{"formula": "Cd₃CaO₄", "sg": "Pmmm, #47", "xc": "AM05", "calculated band gap Eg [eV]": 0.20}
{"formula": "PbRhTiLi", "sg": "F4̄3m, #216", "xc": "HSE06", "calculated band gap Eg [eV]": 1.44}
{"formula": "Pt3Pb", "sg": "Pm-3m", "case": "on the lattice of Pt3Al", "xc": "HISS+SOC", "calculated band gap Eg [eV]": 0.00}
{"formula": "molybdenum disulphide", "sg": "P6₃mc, #186", "xc": "HISS+SOC", "calculated band gap Eg [eV]": 0.00}
{"formula": "Sc3RuAg2", "sg": "P4/mmm", "case": "+2% uniaxial strain along [001], other dimensions held", "xc": "HSEsol", "calculated band gap Eg [eV]": 0.00}
{"formula": "Ni₄ZrTi₂Sb₄", "sg": "I4̄2m, #121", "xc": "LDA", "calculated band gap Eg [eV]": 0.75}
{"formula": "AlSc₂N₃", "sg": "Immm, #71", "case": "at 4 gigapascals", "xc": "HSE06", "calculated band gap Eg [eV]": 1.54}
{"formula": "Sn₂Pb₂MgS₅", "sg": "Imm2, #44", "case": "constrained to the MgPb₂Sn₂Se₅ lattice", "xc": "HSE06", "remark": "doubtful: the cells may differ in a second way, such as a distortion that only some of them made, so their differences needn't come from the stated change", "calculated band gap Eg [eV]": 1.04}